Simulation summary

formula & case & theory & remark & result \\
\hline
F/Al(100) at a coverage of 12.6 atoms/nm² & recoil ejection of F from the surface, kick along the outward normal to the F atom, which has 2 F-Al bonds to the surface and is outermost, 1.27 nm² cell at 0 K & PBEsol on r2SCAN geometries & the same calculation in r2SCAN missed its lab check on differences between elements' cohesive energies & frozen-geometry removal energy E$_{rem}$ of neutral F 8.05 eV \\
rearranged form of amorphous Al2O3 with F & recoil ejection of Al from the surface, kick along the outward normal to the Al atom, which has 3 Al-O and 1 Al-F bonds to the surface and lies 2.74 Å below the highest atom, 1.11 nm² cell at 0 K & HSE06 on r2SCAN geometries & not checked against measurements; a learned potential made the glass & frozen-geometry removal energy E$_{rem}$ of neutral Al 16.94 eV \\
fluorinated monoclinic HfO2(-111), with 18.3 F per nm² & recoil ejection of HfF from the surface, kick along the outward normal to the group HfF as a whole, which has 4 Hf-O and 4 Hf-F bonds to the surface and whose Hf lies 2.02 Å below the highest atom, 1.31 nm² cell at 0 K & RPBE on r2SCAN geometries & not checked against measurements & single-point removal energy of neutral HfF with no geometry optimization 17.39 eV \\
initially bare Si(100), with buckled dimers (p(2×2)), then modified (added HCl: 6.8 per nm²) & recoil ejection of Si2HCl3 from the surface, kick along the outward normal to the group Si2HCl3 as a whole, which has 2 Si-Si bonds to the surface and whose Si lies 3.16 Å below the highest atom, 1.18 nm² cell at 0 K & r2SCAN & this method missed its lab check on differences between elements' cohesive energies & single-point removal energy of neutral Si$_2$HCl$_3$ with no geometry optimization 4.99 eV \\
bare low-quartz SiO$_2$(0001), reconstructed with surface siloxane bridges, plus 7.0 added HCl per nm² & recoil ejection of H from the surface, kick along the outward normal to the H atom and not to its ligands, which has 1 H-Cl bond to the surface or its ligands and lies 0.05 Å below the highest atom, 1.44 nm² cell at 0 K & RPBE on r2SCAN geometries & not checked against measurements & frozen-geometry removal energy E$_{rem}$ of neutral H 4.40 eV \\
Ge(100)-(2×1) surface with all dimers doubly occupied by H (one per dimer atom) & recoil ejection of H from the surface, kick 25° from the outward normal at a random open azimuth to the H atom, which has 1 H-Ge bond to the surface and is outermost, 1.28 nm² cell at 0 K & r2SCAN & this method missed its lab check on differences between elements' cohesive energies & frozen-geometry removal energy E$_{rem}$ of neutral H 3.16 eV \\
N/Cu(111) at a coverage of 13.7 atoms/nm² & recoil ejection of N from the surface, kick along the outward normal to the N atom, which has 4 N-Cu bonds to the surface and is outermost, 0.66 nm² cell at 0 K & r2SCAN & this method missed its lab check on differences between elements' cohesive energies & frozen-geometry removal energy E$_{rem}$ of neutral N 5.66 eV \\
monolayer of MoS2, then modified (S replaced by Cl: 1.4 per nm²) & recoil ejection of MoCl from the surface, kick along the outward normal to the group MoCl as a whole with ligands that it shared with its neighbours, which has 5 Mo-S and 2 Cl-Mo bonds to the surface and whose Mo lies 1.77 Å below the highest atom, 1.40 nm² cell at 0 K & HSE06 on r2SCAN geometries & not checked against measurements & single-point removal energy of neutral MoCl with no geometry optimization 10.62 eV \\
F/Mo(110) at a coverage of 7.2 atoms/nm² & recoil ejection of MoF from the surface, kick along the outward normal to the group MoF as a whole with ligands that it shared with its neighbours, which has 10 Mo-Mo, 1 Mo-F and 2 F-Mo bonds to the surface and whose Mo lies 1.40 Å below the highest atom, 0.84 nm² cell at 0 K & PBEsol on r2SCAN geometries & the same calculation in r2SCAN missed its lab check on differences between elements' cohesive energies & single-point removal energy of neutral MoF with no geometry optimization 10.03 eV \\
amorphous Si2N2O with 1.7 NH2, 3.4 OH and 3.4 NH per nm² & recoil ejection of Si(OH) from the surface, kick along the outward normal to the group Si(OH) as a whole, which has 1 Si-O and 2 Si-N bonds to the surface and whose Si lies 2.26 Å below the highest atom, 1.18 nm² cell at 0 K & r2SCAN+rVV10 on r2SCAN geometries & not checked against measurements; a learned potential made the glass & single-point removal energy of neutral Si(OH) with no geometry optimization 13.93 eV \\
initially bare TiN(111), ending in Ti, then modified (N replaced by 3 Cl: 1.1 per nm²) & recoil ejection of Cl from the surface, kick along the outward normal to the Cl atom, which has 3 Cl-Ti bonds to the surface and is outermost, 0.93 nm² cell at 0 K & RPBE on r2SCAN geometries & not checked against measurements & frozen-geometry removal energy E$_{rem}$ of neutral Cl 4.52 eV \\
fluorinated bixbyite Y2O3(111), with 3.1 bridging F per nm² & recoil ejection of O from the surface, kick along the outward normal to the O atom, which has 3 O-Y bonds to the surface and lies 0.55 Å below the highest atom, 1.94 nm² cell at 0 K & PBEsol on r2SCAN geometries & not checked against measurements & frozen-geometry removal energy E$_{rem}$ of neutral O 9.94 eV \\
reconstructed OH-terminated amorphous InGaZnO$_4$ after addition of HF at 5.2 per nm² & recoil ejection of F from the surface, kick along the outward normal to the F atom, which has 1 F-Zn bond to the surface and lies 0.69 Å below the highest atom, 1.16 nm² cell at 0 K & r2SCAN & not checked against measurements; a learned potential made the glass & frozen-geometry removal energy E$_{rem}$ of neutral F 6.06 eV \\
(10$\bar{1}$0) surface of AlN with one F bonded to each surface Al and one H bonded to each surface N & recoil ejection of F from the surface, kick along the outward normal to the F atom, which has 1 F-Al bond to the surface and is outermost, 0.93 nm² cell at 0 K & RPBE on r2SCAN geometries & not checked against measurements & frozen-geometry removal energy E$_{rem}$ of neutral F 6.79 eV \\
adsorbate-free RuAl(110) & recoil ejection of Ru from the surface, kick along the outward normal to the Ru atom, which has 4 Ru-Ru and 6 Ru-Al bonds to the surface and is outermost, 1.00 nm² cell at 0 K & PBEsol on r2SCAN geometries & not checked against measurements & frozen-geometry removal energy E$_{rem}$ of neutral Ru 8.58 eV \\
bare RuO2(110) & recoil ejection of O from the surface, kick along the outward normal to the O atom, which has 2 O-Ru bonds to the surface and is outermost, 1.18 nm² cell at 0 K & RPBE on r2SCAN geometries & not checked against measurements & frozen-geometry removal energy E$_{rem}$ of neutral O 5.15 eV \\
chlorinated rutile TiO2(110), with 2.6 terminal Cl and 2.6 bridging Cl per nm² & recoil ejection of TiCl from the surface, kick along the outward normal to the group TiCl as a whole, which has 5 Ti-O bonds to the surface and whose Ti lies 2.21 Å below the highest atom, 1.15 nm² cell at 0 K & RPBE on r2SCAN geometries & not checked against measurements & single-point removal energy of neutral TiCl with no geometry optimization 14.57 eV \\
rearranged form of bare β-Ga2O3(010), then modified (O replaced by 2 F: 0.7 per nm²) & recoil ejection of GaF from the surface, kick along the outward normal to the group GaF as a whole with ligands that it shared with its neighbours, which has 3 Ga-O and 1 F-Ga bonds to the surface and whose Ga lies 0.53 Å below the highest atom, 1.37 nm² cell at 0 K & r2SCAN & not checked against measurements & single-point removal energy of neutral GaF with no geometry optimization 9.05 eV \\
bare 4H-SiC(11-20) & recoil ejection of Si from the surface, kick along the outward normal to the Si atom, which has 3 Si-C bonds to the surface and lies 0.23 Å below the highest atom, 1.07 nm² cell at 0 K & RPBE on r2SCAN geometries & not checked against measurements & frozen-geometry removal energy E$_{rem}$ of neutral Si 10.21 eV \\
Si$_{0.5}$Ge$_{0.5}$(100) (2×1), H-capped on every dimer atom, with 6.5 nm⁻² of extra O added & recoil ejection of SiHO2 from the surface, kick along the outward normal to the group SiHO2 as a whole with ligands that it shared with its neighbours, which has 1 Si-O, 1 O-Ge and 1 O-Si bonds to the surface and whose Si lies 1.21 Å below the highest atom, 1.22 nm² cell at 0 K & RPBE on r2SCAN geometries & not checked against measurements & single-point removal energy of neutral SiHO$_2$ with no geometry optimization 10.23 eV \\
rearranged form of amorphous Si3N4 with NH2 and NH, then modified (added HF: 6.9 per nm²) & recoil ejection of SiF2 from the surface, kick along the outward normal to the group SiF2 as a whole, which has 2 Si-N bonds to the surface and whose Si lies 3.41 Å below the highest atom, 1.16 nm² cell at 0 K & PBEsol on r2SCAN geometries & not checked against measurements; a learned potential made the glass & single-point removal energy of neutral SiF$_2$ with no geometry optimization 8.48 eV \\
adsorbate-free NiO(100) & recoil ejection of Ni from the surface, kick along the outward normal to the Ni atom, which has 5 Ni-O bonds to the surface and lies 0.01 Å below the highest atom, 1.38 nm² cell at 0 K & HSE06 on r2SCAN geometries & not checked against measurements & frozen-geometry removal energy E$_{rem}$ of neutral Ni 9.24 eV \\
bare Ru(10-10) & recoil ejection of Ru from the surface, kick along the outward normal to the Ru atom, which has 8 Ru-Ru bonds to the surface and is outermost, 0.92 nm² cell at 0 K & r2SCAN+rVV10 on r2SCAN geometries & the same calculation in r2SCAN missed its lab check on differences between elements' cohesive energies; r2SCAN probably overstates the slab's magnetism & frozen-geometry removal energy E$_{rem}$ of neutral Ru 8.08 eV \\
pristine α-MoO$_3$(010) & recoil ejection of O from the surface, kick along the outward normal to the O atom, which has 2 O-Mo bonds to the surface and lies 1.95 Å below the highest atom, 1.29 nm² cell at 0 K & HSE06 on r2SCAN geometries & not checked against measurements & frozen-geometry removal energy E$_{rem}$ of neutral O 6.65 eV \\